r2SCAN on r2SCAN+rVV10 geometries gives a Cl atom (bonded to 2 Zn of the surface) of reacted BCl3 (split into BCl2 (on O) and Cl (on Zn)) on fluorinated ZnO(10-10) (wurtzite) with F at 11.9 per nm² (adsorbed at an areal density of 0.75/nm²) (remark: the surface is metastable, as it has a lower form; other products may be lower) an initial-state Bader charge of Cl (no core hole) of -0.56 e, a Q_Bader of Cl (final state, incl. core-hole charge) of 0.09 e and an increase in the adsorbate's Bader electron population with the core hole (an overestimate of the charge transfer) of 0.33.